(111) surface of silicon with one F atop every top-layer Si atom, 1.15 nm² slab cell
functional: HSE06//r2SCAN+rVV10
E_HOMO of the slab's top half (vs. vacuum level): -7.07 eV
LUMO level of the upper half of the slab relative to vacuum: -5.47 eV

initially bare α-quartz SiO2(0001), closed by siloxane bridges, after replacing 3.5 O per nm² by S, 1.44 nm² slab cell
functional: HSE06//r2SCAN+rVV10
E_HOMO of the slab's top half (vs. vacuum level): -7.63 eV
LUMO level of the upper half of the slab relative to vacuum: -2.06 eV

β-Si3N4(0001) (6.0 OH nm⁻², 6.0 NH nm⁻²) covered with 2.7 nm⁻² of adsorbed HCl, 1.50 nm² slab cell
functional: r2SCAN+rVV10
remark: a rebuilt layer, which a real surface needn't reach; the starting surface has a lower form
E_HOMO of the slab's top half (vs. vacuum level): -5.82 eV
LUMO level of the upper half of the slab relative to vacuum: -1.00 eV

initially bare 4H-SiC(11-20), after adsorbing 0.9 HF per nm², 1.07 nm² cell
functional: r2SCAN+rVV10
remark: this method missed its lab check on level shifts
E_HOMO of the slab's top half (vs. vacuum level): -5.67 eV
LUMO level of the upper half of the slab relative to vacuum: -4.64 eV

clean p(2×2)-reconstructed Ge(100) surface with asymmetric (buckled) dimers after uptake of 1.6 I atoms/nm², 1.28 nm² slab cell
functional: r2SCAN+rVV10
remark: this method missed its lab check on level shifts
E_HOMO of the slab's top half (vs. vacuum level): -5.37 eV
LUMO level of the upper half of the slab relative to vacuum: -4.87 eV

rearranged form of bare monoclinic ZrO2(001), after replacing 2.8 O per nm² by S, 1.07 nm² slab cell
functional: HSE06//r2SCAN+rVV10
E_HOMO of the slab's top half (vs. vacuum level): -7.58 eV
LUMO level of the upper half of the slab relative to vacuum: -3.84 eV

H/GaN(10-10) with 4.1 H atoms nm⁻² adsorbed on the originally clean surface, 0.99 nm² slab cell
functional: HSE06//r2SCAN+rVV10
E_HOMO of the slab's top half (vs. vacuum level): -6.37 eV
LUMO level of the upper half of the slab relative to vacuum: -2.58 eV

tetragonal SrTiO3(001) with TiO2 termination, initially bare, after uptake of 0.8 HBr/nm², 1.21 nm² slab cell
functional: r2SCAN+rVV10
E_HOMO of the slab's top half (vs. vacuum level): -6.44 eV
LUMO level of the upper half of the slab relative to vacuum: -4.46 eV

hydroxylated anatase TiO2(001) with 4.7 × 10¹⁴ terminal OH cm⁻² and 4.7 × 10¹⁴ adsorbed HF cm⁻², 1.28 nm² slab cell
functional: r2SCAN+rVV10
remark: a rebuilt layer, which a real surface needn't reach
E_HOMO of the slab's top half (vs. vacuum level): -7.07 eV
LUMO level of the upper half of the slab relative to vacuum: -4.37 eV

I/InP(110) with 1.4 I atoms nm⁻² adsorbed on the originally clean surface, 1.47 nm² slab cell
functional: r2SCAN+rVV10
remark: this method missed its lab check on level shifts
E_HOMO of the slab's top half (vs. vacuum level): -5.73 eV
LUMO level of the upper half of the slab relative to vacuum: -4.27 eV

initially bare GaAs(110), after adsorbing 6.7 HBr per nm², 1.35 nm² cell
functional: HSE06//r2SCAN+rVV10
remark: a rebuilt layer, which a real surface needn't reach; r2SCAN+rVV10 missed its lab check on level shifts
E_HOMO of the slab's top half (vs. vacuum level): -4.99 eV
LUMO level of the upper half of the slab relative to vacuum: -2.95 eV